First-principles data

| Compound | Symmetry | System | Theory | Remark | Result |
|---|---|---|---|---|---|
| non-ferroelectric orthorhombic Hf0.75Zr0.25O2 with Pbcn symmetry | - | stress-free, Hf24Zr8O64 SQS supercell, one configuration | DFT-r2SCAN | not checked against measurements | E − E_Pca2_1 33.6 meV per formula unit |
| Br⁺ fragment ion production via e⁻ + MoBr(CO) → Mo(CO) + Br⁺ + 2e⁻ in the gas phase | - | - | B2GP-PLYP-D3(BJ)//ωB97X-D3(BJ) | not checked against measurements | thermochemical reaction threshold ΔE(0 K) 16.00 eV |
| gas-phase reaction Mo(NEtMe)5 → Mo(NHMe)(NEtMe)4 + C2H4 | - | - | ωB97M(2)//PBE0-D3(BJ) | not checked against measurements | reaction enthalpy change, ΔH_rxn (298 K) 67.2 kJ mol⁻¹ |
| an O vacancy holding two H in amorphous InGaZnO4 | - | - | DFT-HSE06 | a learned potential made the glass; not checked against measurements; a larger cell would probably lower r2SCAN's barrier at some sites | between-site standard deviation of the lowest one-step barrier height ΔE‡ for converting a pair of M–H species to H2 (net charge 0) 0.17 eV |
| CuPd | Pm-3m | slip by 1/2[1-11] on the (110) plane | RPBE on r2SCAN geometries | not checked against measurements | unstable stacking fault energy γ_usf with relaxation only normal to the slip plane 388 mJ/m²; generalised stacking fault energy at complete slip, with relaxation restricted to the normal direction 142 mJ/m² |
| Ru in place of one N atom 4.3 Å below the TiN(100) surface | - | - | rev-vdW-DF2 | this method missed its lab check on pure metals | substitution energy (Ru taken from solid Ru, N returned to gaseous NH3 minus 3/2 H2) 7.59 eV |
| PH3 adsorbed on 4H-SiC(0001), with one H on each top Si atom | - | coverage 1.02 per nm², intact | ωB97M-V//r2SCAN+rVV10 | not checked against measurements | adsorbate binding energy E_b (more negative = stronger binding) -0.16 eV |
| solution-phase reaction SiHF(SiH3)2 + H2O → SiHF(OH)(SiH3) + SiH4 (solvent: water) | - | 1 M in pure H2O, no dissociation, no explicit solvent waters | r2SCAN-D4/SMD//B3LYP-D4 | checked against only a few measurements | Gibbs free energy of reaction at 25 °C -105.7 kJ mol⁻¹ |